the reaction Cu(hfac)(vtms)* → Cu(vtms)* + hfac* on Al-terminated θ-CuAl2(001) precovered with 1.6 hfac per nm², 1.83 nm² cell, hfac: hexafluoroacetylacetonate, vtms: vinyltrimethylsilane, SiC5H12 | rev-vdW-DF2 (remark: the layer rearranges into a higher form than its reference, and a lower one may exist) | transition-state Cu–O bond length for the bond being broken: 2.44 Å | imaginary frequency of the transition state (magnitude, rigid slab): 46 1/cm | Q_ads^TS (Bader, net): -2.29 e | zero-point vibrational energy correction to the forward reaction barrier: -0.02 eV